DFT results

r2SCAN+rVV10 gives amorphous Al72Si28 oxynitride with 40% N (remark: a learned potential made the glass) a Cahill–Pohl κ_min at room temperature of 1.5 W/m-K, a Cahill–Pohl κ_min(T → ∞) of 2.1 W/m-K, a compressional wave velocity of 8.82 km s⁻¹ and a transverse speed of sound of 4.93 km s⁻¹.
r2SCAN+rVV10 predicts that a-B-H-N (28 at.% H and 21 at.% N, balance B, density 2.017 g/cm³) (remark: a learned potential made the glass) has a Cahill–Pohl κ_min at room temperature of 1.9 W/m-K, a Cahill–Pohl κ_min(T → ∞) of 3.3 W/m-K, a compressional wave velocity of 10.1 km s⁻¹ and a transverse speed of sound of 5.85 km s⁻¹.
r2SCAN+rVV10 predicts that a-Ta0.6Si0.4O2.3 (remark: a learned potential made the glass) has a Cahill–Pohl κ_min at room temperature of 0.81 W/m-K, a Cahill–Pohl κ_min(T → ∞) of 0.88 W/m-K, a compressional wave velocity of 4.34 km s⁻¹ and a transverse speed of sound of 2.50 km s⁻¹.
r2SCAN+rVV10 gives a-Ga0.25Ge0.4Se0.35 (remark: a learned potential made the glass; its conductivities tend to be high) a Cahill–Pohl κ_min at room temperature of 0.52 W/m-K, a Cahill–Pohl κ_min(T → ∞) of 0.54 W/m-K, a compressional wave velocity of 3.80 km s⁻¹ and a transverse speed of sound of 2.19 km s⁻¹.
r2SCAN+rVV10 gives a-Si0.61La0.3B0.09O1.805 (remark: a learned potential made the glass) a Cahill–Pohl κ_min at room temperature of 0.87 W/m-K, a Cahill–Pohl κ_min(T → ∞) of 0.96 W/m-K, a compressional wave velocity of 4.79 km s⁻¹ and a transverse speed of sound of 2.64 km s⁻¹.
r2SCAN+rVV10 gives a-Al0.68Mg0.23Si0.09O1.43 (remark: a learned potential made the glass) a Cahill–Pohl κ_min at room temperature of 1.4 W/m-K, a Cahill–Pohl κ_min(T → ∞) of 1.8 W/m-K, a compressional wave velocity of 7.52 km s⁻¹ and a transverse speed of sound of 4.18 km s⁻¹.
r2SCAN+rVV10 predicts that a-Si-H-N (29 at.% H and 23 at.% N, balance Si, density 2.464 g/cm³) (remark: a learned potential made the glass) has a Cahill–Pohl κ_min at room temperature of 1.4 W/m-K, a Cahill–Pohl κ_min(T → ∞) of 1.8 W/m-K, a compressional wave velocity of 7.93 km s⁻¹ and a transverse speed of sound of 4.35 km s⁻¹.
r2SCAN+rVV10 predicts that a-As–Se–S (20 at.% As, 40 at.% Se and 40 at.% S) (remark: a learned potential made the glass; its conductivities tend to be high) has a Cahill–Pohl κ_min at room temperature of 0.27 W/m-K, a Cahill–Pohl κ_min(T → ∞) of 0.27 W/m-K, a compressional wave velocity of 2.20 km s⁻¹ and a transverse speed of sound of 1.16 km s⁻¹.
r2SCAN+rVV10 predicts that amorphous Ge35Sn12S53 (remark: a learned potential made the glass; its conductivities tend to be high) has a Cahill–Pohl κ_min at room temperature of 0.43 W/m-K, a Cahill–Pohl κ_min(T → ∞) of 0.44 W/m-K, a compressional wave velocity of 3.17 km s⁻¹ and a transverse speed of sound of 1.76 km s⁻¹.
r2SCAN+rVV10 predicts that amorphous B64N29H7 at 3.092 g/cm³ (remark: a learned potential made the glass; the glass is under strong stress) has a Cahill–Pohl κ_min at room temperature of 1.9 W/m-K, a Cahill–Pohl κ_min(T → ∞) of 5.5 W/m-K, a compressional wave velocity of 14.8 km s⁻¹ and a transverse speed of sound of 8.91 km s⁻¹.
r2SCAN+rVV10 gives amorphous In68Ga32 oxide (remark: a learned potential made the glass) a Cahill–Pohl κ_min at room temperature of 0.89 W/m-K, a Cahill–Pohl κ_min(T → ∞) of 0.99 W/m-K, a compressional wave velocity of 4.89 km s⁻¹ and a transverse speed of sound of 2.48 km s⁻¹.
r2SCAN+rVV10 predicts that a-As–S (50 at.% As and 50 at.% S) (remark: a learned potential made the glass; its conductivities tend to be high) has a Cahill–Pohl κ_min at room temperature of 0.32 W/m-K, a Cahill–Pohl κ_min(T → ∞) of 0.32 W/m-K, a compressional wave velocity of 2.50 km s⁻¹ and a transverse speed of sound of 1.33 km s⁻¹.
r2SCAN+rVV10 predicts that a-C-Si-H (25 at.% Si and 14 at.% H, balance C, density 2.290 g/cm³) (remark: a learned potential made the glass) has a Cahill–Pohl κ_min at room temperature of 1.6 W/m-K, a Cahill–Pohl κ_min(T → ∞) of 2.3 W/m-K, a compressional wave velocity of 9.25 km s⁻¹ and a transverse speed of sound of 5.34 km s⁻¹.
r2SCAN+rVV10 predicts that a-In0.79Zn0.11Zr0.1O1.495 (remark: a learned potential made the glass) has a Cahill–Pohl κ_min at room temperature of 0.90 W/m-K, a Cahill–Pohl κ_min(T → ∞) of 1.0 W/m-K, a compressional wave velocity of 5.05 km s⁻¹ and a transverse speed of sound of 2.51 km s⁻¹.
r2SCAN+rVV10 predicts that a-In0.91Hf0.09O1.545 (remark: a learned potential made the glass) has a Cahill–Pohl κ_min at room temperature of 0.89 W/m-K, a Cahill–Pohl κ_min(T → ∞) of 0.99 W/m-K, a compressional wave velocity of 4.98 km s⁻¹ and a transverse speed of sound of 2.47 km s⁻¹.
r2SCAN+rVV10 gives a-Si0.89Zr0.11O2 (remark: a learned potential made the glass; the cells have voids) a Cahill–Pohl κ_min at room temperature of 0.97 W/m-K, a Cahill–Pohl κ_min(T → ∞) of 1.1 W/m-K, a compressional wave velocity of 5.45 km s⁻¹ and a transverse speed of sound of 3.29 km s⁻¹.